Simulation summary

[PBEsol] C40 tantalum disilicide in P6422, No. 181, (0001) face, 6.6 Å film: avg. NN distance rNN = 2.591 Å, slab thickness d between the centres of the outermost atoms = 4.519 Å, shortest nearest-neighbor distance = 2.541 Å
[PBEsol] LaY2Se3 in Immm, No. 71: enthalpy of formation = -1.9 eV/atom
[PET-OMAD-S (machine-learned potential)] Ga2AlPSb2 in P3m1, No. 156: enthalpy of formation = -0.1 eV/atom
[SevenNet-0 (machine-learned potential)] chromium thiophosphate, 2D slab: enthalpy of formation = -0.5 eV/atom
[r²SCAN+D4] Bi2BrI5 in Cm, No. 8: calculated E_gap = 2.5 eV
[TPSS] Ba2SrTi3O9 in P-3m1, No. 164 (remark: doubtful: it includes the strain energy of another functional's geometry): enthalpy of formation = -3.2 eV/atom
[optB88-vdW] Li2NbOsO6 in R3, Pd substituting for Li (site 1 of 2), 1 in 8: density of states N(E) averaged over approximately EF ± 0.4 eV = 0.473 states/eV per atom
[revTPSS] Sn3S2Se4, 2D slab: VBM depth below vacuum = 6.2 eV
[PBE] SbSn2 in P2, No. 3: volume = 29 Å3/atom
[MACE-MPA-0 (machine-learned potential)] Mo2S3Se in R3m, Ga substituting for Mo (next to 6 S), 1 in 8 (remark: doubtful: it includes the strain energy of another functional's geometry): ΔE_sub = 3.2 eV
[PBEsol] Ca4GeN4 in P21/c, No. 14, aluminum substitutional on germanium (Al(Ge)), 1 in 4: unit-cell parameter a = 9.170 Å, cell parameter along the b axis = 5.981 Å, c = 11.08 Å, average distance from the dopant site to its 4 nearest neighbors = 1.920 Å, change in average atomic volume = -0.060 %
[PBE] iron diantimonide in Pnnm, No. 58, (010) face, 12.9 Å film (remark: doubtful): density of states N(E) averaged over approximately EF ± 0.2 eV = 0.652 states/eV per atom
[PBEsol] NbSiC2 in P63mc, Ta substituting for Nb, 1 in 8 (remark: doubtful: it includes the strain energy of another functional's geometry): ΔE_sub = -0.1 eV
[PBEsol] In2PSb in R3m: unit-cell parameter a = 4.376 Å, c = 21.56 Å
[PBEsol] PdTa2S2Se4 in Cm, No. 8: density of states N(E) averaged over approximately EF ± 0.2 eV = 0.146 states/eV per atom
[PBE] YGaO3 in R-3c, No. 167: mass density = 6.038 g/cm3, avg. NN distance rNN = 2.039 Å, unit-cell parameter a = 5.492 Å, c = 13.05 Å, Y–neighbour distance averaged over the 3 closest atoms = 2.217 Å
[revTPSS] Pb5S4Se in C2/m, No. 12, (100) face, 12.3 Å film: electron affinity (EA) = 3.7 eV
[r²SCAN] In3GaP4 in Cm, No. 8, (010) face, 4.1 Å film: VBM depth below vacuum = 5.7 eV
[r²SCAN] SrCu2Ga in R-3m, No. 166: density of states N(E) averaged over approximately EF ± 0.4 eV = 0.418 states/eV per atom
[PBEsol] K3Li3PAs in R3m: unit-cell parameter a = 5.855 Å, c = 21.69 Å
[PBEsol] BC8 germanium: density of states N(E) averaged over approximately EF ± 0.4 eV = 0.215 states/eV per atom
[MACE-MPA-0 (machine-learned potential)] WMoTe4 in P-6m2, neutral W interstitial, 24-atom cell, from the pure elements (remark: doubtful: it includes the strain energy of another functional's geometry): E_form = 2.7 eV
[LDA] MoSi2-type FeAl2 in I4/mmm, (100) surface, 5.9 Å film (remark: doubtful): E_surf = 2.9 J/m^2
[RPBE] RbLiO in P63/mmc, Ni substituting for Li, 1 in 8 (remark: doubtful: it includes the strain energy of another functional's geometry): ΔE_sub = 2.7 eV